Computed values

Within DFT-r2SCAN, an O atom (bonded to 1 In and 3 Zn; 2.79 Å from the defect) at interstitial H (charge -1; as H on metal; nearest metals Zn at 1.7 Å, Zn at 1.9 Å, Zn at 2.5 Å, Zn at 2.8 Å and Zn at 3.1 Å) in amorphous In-Ga-Zn oxide (In:Ga:Zn = 2:1:3) (remark: such values missed their lab check; a learned potential made the glass; usually not the lowest form at this charge; includes a lasting rearrangement of the glass) is found to have a quadrupole coupling C_Q of ¹⁷O of 3.17 MHz and a field-gradient asymmetry η of 0.43. An O atom (bonded to 2 In and 2 Zn; 3.52 Å from the defect) at an O vacancy with one H 2.4 Å away (charge -1; as H on metal; the missing O was bonded to 1 In and 2 Zn; the metals nearest to the vacant site are Zn at 1.5 Å, Zn at 1.6 Å, In at 2.4 Å, Zn at 2.8 Å and Zn at 2.9 Å) in amorphous 5:1:6 indium-gallium-zinc oxide was studied in HSE06 on r2SCAN geometries (remark: such values missed their lab check; a learned potential made the glass; it may ionize in a larger cell; metals trap two of the electrons, and in HSE06 such forms are almost never as stable as charge +1; the sign means little, as η is near 1), where its quadrupole coupling C_Q of ¹⁷O equals -2.87 MHz. Within DFT-r2SCAN, an O atom (bonded to 1 Ga and 3 Zn; 3.50 Å from the defect) at interstitial H (charge -1; as a hydroxyl; nearest metals Ga at 2.4 Å, Ga at 2.6 Å, Ga at 2.8 Å, Ga at 2.9 Å and Ga at 3.1 Å) in amorphous Ga-Zn mixed oxide with a molar Ga-to-Zn ratio of 2:1 (remark: such values missed their lab check; a learned potential made the glass; metals trap two of the electrons) is found to have a quadrupole coupling C_Q of ¹⁷O of -3.45 MHz and a field-gradient asymmetry η of 0.47. An O atom (bonded to 1 Ga and 2 Zn; 3.11 Å from the defect) at an O vacancy (charge 0; the missing O was bonded to 1 Ga and 2 Zn; nearest metals Zn at 1.6 Å, Zn at 1.6 Å, Ga at 1.6 Å, Zn at 3.3 Å and Zn at 3.4 Å) in amorphous Ga-Zn mixed oxide with a molar Ga-to-Zn ratio of 1:2 was studied in HSE06 on r2SCAN geometries (remark: such values missed their lab check; a learned potential made the glass; the sign means little, as η is near 1), where its quadrupole coupling C_Q of ¹⁷O equals -3.95 MHz. Within DFT-r2SCAN, an O atom (neighbours Ga at 1.84 Å (which has 4 O), Ga at 1.86 Å (4 O), Ga at 1.99 Å (4 O); H at 2.28 Å; 2.28 Å from the defect) at an O vacancy holding one H (charge +1; as H on metal; the missing O was bonded to 3 Ga; nearest metals Ga at 1.7 Å, Ga at 1.9 Å, Ga at 2.2 Å, In at 3.2 Å and Ga at 3.7 Å) in amorphous In-Ga mixed oxide with a molar In-to-Ga ratio of 1:2 (remark: such values missed their lab check; a learned potential made the glass; includes a lasting rearrangement of the glass) is found to have a quadrupole coupling C_Q of ¹⁷O of 6.21 MHz and a field-gradient asymmetry η of 0.21. An O atom (bonded to 1 In and 2 Ga; 3.48 Å from the defect) at an O vacancy holding one H (charge -1; as H on metal; the missing O was bonded to 2 In and 1 Ga; nearest metals Zn at 1.6 Å, Ga at 1.7 Å, In at 2.3 Å, In at 2.5 Å and In at 3.7 Å) in amorphous 1:2:1 indium-gallium-zinc oxide was studied in LAK on r2SCAN geometries (remark: such values missed their lab check; a learned potential made the glass; metals trap two of the electrons, and in HSE06 such forms are almost never as stable as charge +1), where its quadrupole coupling C_Q of ¹⁷O equals 4.56 MHz. Within HSE06 on r2SCAN geometries, an O atom (bonded to 2 In and 1 Ga; 3.11 Å from the defect) at an O vacancy (charge +2; the missing O was bonded to 2 Ga and 1 Zn; nearest metals Ga at 2.0 Å, Ga at 2.3 Å, Ga at 2.6 Å, Zn at 2.7 Å and In at 3.4 Å) in amorphous 1:4:1 indium-gallium-zinc oxide (remark: such values missed their lab check; a learned potential made the glass; includes a lasting rearrangement of the glass) is found to have a quadrupole coupling C_Q of ¹⁷O of 6.73 MHz. Within HSE06 on r2SCAN geometries, an O atom (bonded to 3 Ga; 3.70 Å from the defect) at interstitial H (charge +1; as a hydroxyl; nearest metals Ga at 2.4 Å, Ga at 2.5 Å, Ga at 2.5 Å, Zn at 3.0 Å and Ga at 3.1 Å) in amorphous Ga-Zn mixed oxide with a molar Ga-to-Zn ratio of 5:1 (remark: such values missed their lab check; a learned potential made the glass) is found to have a quadrupole coupling C_Q of ¹⁷O of 6.19 MHz. An O atom (bonded to 3 In and 1 Zn at 2.13 to 2.23 Å) in amorphous In-Zn oxide (In:Zn = 2:1) (defect-free, quenched sample 8) was studied in HSE06 on r2SCAN geometries (remark: such values missed their lab check; a learned potential made the glass), where its quadrupole coupling C_Q of ¹⁷O equals -1.74 MHz. An O atom (bonded to 2 Ga and 1 Zn at 1.82 to 1.93 Å) in amorphous Ga-Zn oxide (Ga:Zn = 1:1) (defect-free, quenched sample 5) was studied in HSE06 on r2SCAN geometries (remark: such values missed their lab check; a learned potential made the glass; the sign means little, as η is near 1), where its quadrupole coupling C_Q of ¹⁷O equals 4.97 MHz. Within LAK on r2SCAN geometries, an O atom (bonded to 1 In, 1 Ga and 2 Zn; 3.26 Å from the defect) at an O vacancy holding two H (charge 0; as two H on metals; the missing O was bonded to 2 In, 1 Ga and 1 Zn; nearest metals Zn at 1.7 Å, Ga at 2.0 Å, In at 2.8 Å, In at 2.8 Å and In at 3.2 Å) in amorphous 3:2:1 indium-gallium-zinc oxide (remark: such values missed their lab check; a learned potential made the glass; includes a lasting rearrangement of the glass) is found to have a quadrupole coupling C_Q of ¹⁷O of 2.21 MHz. Within DFT-r2SCAN, an O atom (bonded to 1 Ga and 2 Zn; to 1 Ga and 3 Zn without the defect; 2.63 Å from the defect) at an O vacancy holding two H (charge +2; as one H on metal and a hydroxyl; the missing O was bonded to 1 Ga and 3 Zn; nearest metals Zn at 1.8 Å, Zn at 1.9 Å, Ga at 2.2 Å, Zn at 2.9 Å and Ga at 3.3 Å) in amorphous In-Ga-Zn oxide (In:Ga:Zn = 1:3:2) (remark: such values missed their lab check; a learned potential made the glass) is found to have a quadrupole coupling C_Q of ¹⁷O of 4.76 MHz and a field-gradient asymmetry η of 0.20.